SrCF (C2/m)
functional: r2SCAN
calculated band gap: 3.96 eV

orthorhombic MoPt$_2$ (Cmcm, orthorhombic)
functional: PBEsol
near-Fermi-level density of states (DOS, window half-width ≈ 0.4 eV): 0.579 states/eV per atom

monoclinic Sr$_2$PbSnO$_6$(010) (P2$_1$/c, monoclinic), 8.8-Å-thick slab
functional: r²SCAN+rVV10
conduction band minimum below the vacuum level: 5.02 eV

tetragonal SrHfO3 (I4/mcm)
functional: QSGW
calculated band gap: 7.22 eV
observed: SrHfO3 (cubic perovskite, Pm-3m): band gap 6.1 eV